At the r2SCAN on r2SCAN+rVV10 geometries level, a surface Hf atom (bonded to 6 O, and to O of the adsorbate; 1.3 Å below the adsorbate-free surface's top heavy atom) beside intact adsorbed H2O2 on bare monoclinic HfO2(-111) (coverage 0.76 per nm²) (remark: at best metastable, as a reacted form is lower) shows a Bader charge of Hf (ground state) of 2.64 e and a Bader charge of Hf (with the core hole, counting its charge) of 2.77 e.

At the ωB97M-V//r2SCAN+rVV10 with a CCSD(T) cluster correction level, the etch step (*O)Si(CH3)3 + HF(g) + HF(g) → (*O)SiF(CH3)2 + CH4(g) + HF(g) (HF replacing CH3, with a second HF as the proton's relay) on (101) surface of α-cristobalite SiO2 bearing 2.4 trimethylsiloxy and 2.4 OH groups per nm² (1.63 nm² cell) (remark: not checked against measurements; a better way to the gas may need less) shows a desorption energy of both gaseous products of 0.46 eV.